With HSE03, we obtain for neutral silver on the gold site (next to 4 Ag and 8 Au) in tetragonal Au2Ag [I41/amd] (24-atom cell) (remark: doubtful) a density of states within about 0.4 eV of the Fermi level of 0.265 states/eV per atom. Calculations on a neutral oxygen-site vacancy (6-fold site) in tetragonal Sr2MgRhO6 [I4/m] (30-atom cell) with vdW-DF2 (remark: not the ground state) yield a density of states within about 0.4 eV of the Fermi level of 0.565 states/eV per atom, a spin polarisation near the Fermi level of -10.58 %, a net spin moment of the cell of 2.7 μB and a largest spin moment on one atom of 1.068 μB. Calculations on monoclinic ordered Pd2In0.5Ga2.5 [Cm] with DFT (r2SCAN) yield a density of states within about 0.4 eV of the Fermi level of 0.255 states/eV per atom and an energy of mixing from Pd2In3 and Pd2Ga3 in the P-3m1 structure of 10.81 meV/atom. Calculations on rhombohedral CoPd5 [R32] with DFT (r2SCAN) yield a density of states within about 0.4 eV of the Fermi level of 1.089 states/eV per atom, a spin polarisation near the Fermi level of -40.74 % and a largest spin moment on one atom of 2.352 μB. Calculations on indium substituting for zinc in tetragonal ZnNi2Se4 [I41/amd] (1 in 4) with r2SCAN+SOC yield a density of states within about 0.4 eV of the Fermi level of 0.631 states/eV per atom. With SOGGA, we obtain for PdAu7Ag4 [P-1] a density of states within about 0.4 eV of the Fermi level of 0.287 states/eV per atom. Calculations on tantalum substituting for indium in cubic PtIn2 [Fm-3m] (12.5% Ta) with r2SCAN-L (remark: doubtful: the k-mesh, or the interpolation on it, may be too coarse) yield a density of states within about 0.4 eV of the Fermi level of 0.415 states/eV per atom. With rev-vdW-DF2, we obtain for a neutral zirconium-site vacancy in tetragonal Zr4IrGa [P4/mcc] (24-atom cell) a density of states within about 0.4 eV of the Fermi level of 1.154 states/eV per atom. Calculations on palladium substituting for gold in orthorhombic AuCuAl [Ama2] (1 in 12) with DFT (LDA) yield a density of states within about 0.4 eV of the Fermi level of 0.258 states/eV per atom. Calculations on Sr2ScAu4Ga3 [P-4m2] with hybrid DFT (HSE06) yield a density of states within about 0.4 eV of the Fermi level of 0.457 states/eV per atom. With optB88-vdW, we obtain for Sr2PtNi3Sb4 [P-4m2] a density of states within about 0.4 eV of the Fermi level of 0.566 states/eV per atom. With DFT-PBEsol, we obtain for tetragonal NbMoF6 [P4/mmm] (remark: doubtful) a density of states within about 0.4 eV of the Fermi level of 0.318 states/eV per atom and a spin polarisation near the Fermi level of -89.59 %. With TPSS, we obtain for SnZr2MoS8 [C2/m] a density of states within about 0.4 eV of the Fermi level of 0.388 states/eV per atom. Calculations on Sr substituting for Hf (15-fold site) in Hf5Si3 [P-31m] (1 in 30) with DFT (r2SCAN) yield a density of states within about 0.4 eV of the Fermi level of 0.461 states/eV per atom. With hybrid DFT (HSE06), we obtain for tin substituting for aluminum in cubic Ir7Al [Fm-3m] (1 in 4) a density of states within about 0.4 eV of the Fermi level of 0.548 states/eV per atom. Calculations on monoclinic SrPtAlGaSi [C2] with DFT-PBEsol yield a density of states within about 0.4 eV of the Fermi level of 0.376 states/eV per atom and an energy of mixing from SrPtAl2Si and SrPtGa2Si in the I4mm structure of 6.798 meV/atom. With PBEsol+SOC, we obtain for Zn substituting for Pd (site 1 of 4) in TaPd9Sb2 [P4/mmm] (11.1% Zn) a density of states within about 0.4 eV of the Fermi level of 0.821 states/eV per atom. Calculations on tantalum substituting for aluminum (6-fold site) in δ-Pd2Al3 [P-3m1] (1 in 27) with hybrid DFT (HSE06) yield a density of states within about 0.4 eV of the Fermi level of 0.208 states/eV per atom. With DFT (r2SCAN), we obtain for a neutral silver self-interstitial in tetragonal SrAgCuGe2 [I-4m2] (25-atom cell) a density of states within about 0.4 eV of the Fermi level of 0.295 states/eV per atom. Calculations on tetragonal SrCoRuGe2 [I-4m2] with DFT-PBEsol yield a density of states within about 0.4 eV of the Fermi level of 0.545 states/eV per atom. With r2SCAN+D3(BJ), we obtain for monoclinic WRh3 [C2/m] a density of states within about 0.4 eV of the Fermi level of 0.677 states/eV per atom. With DFT (r2SCAN), we obtain for a neutral N vacancy in Zr3NO [R-3] (30-atom cell) a density of states within about 0.4 eV of the Fermi level of 0.425 states/eV per atom. Calculations on iron substituting for tungsten (next to 1 S) in monoclinic NbW3S4Te4 [Pm] (1 in 6) with DFT (r2SCAN) yield a density of states within about 0.4 eV of the Fermi level of 0.308 states/eV per atom, a spin polarisation near the Fermi level of 18.87 %, a net spin moment of the cell of 1.543 μB and a largest spin moment on one atom of 2.497 μB. With r2SCAN-L, we obtain for arsenic substituting for silicon in trigonal La3FeAl3Si2 [P31m] (1 in 6) a density of states within about 0.4 eV of the Fermi level of 0.519 states/eV per atom.